Q: What does MS1 give for Pd2Si in P31m?
A: The density of states within about 0.4 eV of the Fermi level is 0.195 states/eV per atom.

Q: What does HSE give for YSi in Cmcm?
A: The density of states within about 0.4 eV of the Fermi level is 0.491 states/eV per atom, the shear modulus (Hill average) is 68.47 GPa, the Young's modulus (Hill average) is 164.1 GPa, the Poisson's ratio (Hill average) is 0.198, the longitudinal speed of sound in a polycrystal is 6.365 km/s and the transverse speed of sound in a polycrystal is 3.905 km/s.

Q: What does HSE03 give for Ti2Ni3 in Cmcm?
A: The density of states within about 0.4 eV of the Fermi level is 0.512 states/eV per atom.

Q: What does BEEF-vdW give for a neutral missing Pd atom (site 3 of 3) in PtPd5 in C2/m (calculated in a cell of 36 atoms)?
A: The density of states within about 0.4 eV of the Fermi level is 1.706 states/eV per atom.